optB88-vdW//rev-vdW-DF2 run on reaction Co(tmeda)Cl2* → Co(tmeda)Cl* + Cl* on Si-terminated CoSi2(111) precovered with 2.7 N(CH3)2 per nm², 1.49 nm² cell, tmeda: tetramethylethylenediamine (remark: the same calculation in rev-vdW-DF2 missed its lab check on clean surfaces' barriers; the clean surface was searched harder than the layer; only an estimate, as no saddle converged; it binds differently on the clean surface) finished: change in apparent activation energy relative to the clean surface, both measured from the gas phase = 0.34 eV